Simulation summary

gaseous Nb(NtBu)Cl2⁻, triplet, anion of: (tert-butylimido)dichloroniobium; ωB97X-D3(BJ) (remark: a ground state's spin is unsure); Nb-N distance 1.774 Å; Nb-Cl distance (center to ligand) 2.431 Å; Cl-Nb-Cl angle 120 degrees; Cl-Nb-N angle 120 degrees
vapor-phase ligand redistribution NbCl5 + Al(N(CH3)2)3 → Nb(N(CH3)2)Cl4 + Al(N(CH3)2)2Cl; ωB97X-D3(BJ); Nb-N distance (new bond in the first product) 1.88 Å; Nb-N Mayer bond order (new bond in the first product) 1.28; Hirshfeld charge on the Nb in the first product 0.76 e; Al-Cl distance (new bond in the second product) 2.10 Å; Al-Cl Mayer bond order (new bond in the second product) 1.13; Hirshfeld charge on the Al in the second product 0.57 e
transition state of the gas-phase silylation Nb((CH3)3CN)(N(CH3)2)3 + Si2H6 → Nb((CH3)3CN)(N(CH3)2)2(SiH3) + SiH3N(CH3)2, reaction path with 2S+1 = 1; ωB97X-D3(BJ); Nb-N distance (breaking bond) 2.27 Å; Nb-N Mayer bond order (breaking bond) 0.32; Si-Si distance (breaking bond) 2.54 Å; Si-Si Mayer bond order (breaking bond) 0.64; Nb-Si distance (forming bond) 2.86 Å; Nb-Si Mayer bond order (forming bond) 0.45
gaseous Nb(NtBu)Cl3; PBE0-D3(BJ); Nb-N distance (centre to ligand) 1.715 Å; Nb-Cl distance (centre to ligand) 2.295 Å; intrinsic atomic orbital charge on the central Nb 1.24 e; Bader charge on the central Nb 2.31 e
gaseous Nb(NtBu)F3⁻, doublet, anion of: (tert-butylimido)trifluoroniobium; ωB97X-D3(BJ); Nb-N distance 1.788 Å; shortest Nb-F distance (center to ligand) 1.946 Å; longest Nb-F distance (center to ligand) 1.981 Å; smallest F-Nb-F angle 92 degrees; largest F-Nb-F angle 134 degrees; smallest F-Nb-N angle 105 degrees
gaseous Nb(NMe2), name: (dimethylamido)niobium; ωB97X-D3(BJ); Nb-N distance 1.951 Å